{"compound": "rhombohedral Mg3RuO6", "space_group": "R-3, rhombohedral", "system": "Mn at the Ru position (site 2 of 2), site fraction 1/4", "method": "DFT (r2SCAN)", "mean density of states in a window of roughly ±0.4 eV centred on E_F [states/eV per atom]": 0.339, "spin polarization ratio near the Fermi energy [%]": 83.05, "net spin magnetic moment per cell [μ_B]": 7, "largest local spin magnetic moment μ_spin [μ_B]": 2.509}
{"compound": "AlB2-type chromium diboride", "space_group": "P6/mmm, hexagonal", "system": "Al at the Cr position, dopant: Al, 12.5%", "method": "hybrid DFT (HSE06)", "mean density of states in a window of roughly ±0.4 eV centred on E_F [states/eV per atom]": 0.162, "spin polarization ratio near the Fermi energy [%]": 7.42, "net spin magnetic moment per cell [μ_B]": 15.84, "largest local spin magnetic moment μ_spin [μ_B]": 2.468}
{"compound": "TaMoCo3Al7", "space_group": "P1", "method": "r2SCAN+rVV10", "mean density of states in a window of roughly ±0.4 eV centred on E_F [states/eV per atom]": 0.660}
{"compound": "monoclinic UFeGe", "space_group": "P21/m, monoclinic", "system": "Si at the Ge position (3-fold site), site fraction 1/8", "method": "DFT-PBEsol", "mean density of states in a window of roughly ±0.4 eV centred on E_F [states/eV per atom]": 1.480, "spin polarization ratio near the Fermi energy [%]": 30.55, "net spin magnetic moment per cell [μ_B]": 6.604, "largest local spin magnetic moment μ_spin [μ_B]": 1.369}
{"compound": "tetragonal nickel cobaltite", "space_group": "I41/amd, tetragonal", "system": "Al at the Ni position, site fraction 1/4", "method": "DFT (r2SCAN)", "remark": "doubtful: the run may have ended in a false, metastable or unconverged electronic or spin state", "mean density of states in a window of roughly ±0.4 eV centred on E_F [states/eV per atom]": 0.463, "spin polarization ratio near the Fermi energy [%]": -18.06, "net spin magnetic moment per cell [μ_B]": 20.48, "largest local spin magnetic moment μ_spin [μ_B]": 2.897}
{"compound": "trigonal HfNb2VN4", "space_group": "P3m1, trigonal", "method": "MS-PBEl", "mean density of states in a window of roughly ±0.4 eV centred on E_F [states/eV per atom]": 0.304}
{"compound": "cubic Ra2Sn", "space_group": "Fm-3m, cubic", "system": "neutral Ra-site vacancy, 24-atom simulation cell", "method": "DFT-PBEsol", "mean density of states in a window of roughly ±0.4 eV centred on E_F [states/eV per atom]": 0.800}
{"compound": "tetragonal Ca4InSnGe4", "space_group": "P4/m, tetragonal", "method": "MS2", "mean density of states in a window of roughly ±0.4 eV centred on E_F [states/eV per atom]": 0.400}